DFT (PBEsol) predicts that Hf5Ni3 (space group P4/mmm) has a density of electronic states g(E) within roughly 0.2 eV on either side of the Fermi level of 0.905 states/eV per atom.

r2SCAN meta-GGA gives Fe2BiSbO8 (space group Immm) (remark: not the ground state) an average volume per atom of 11.6 A^3/atom.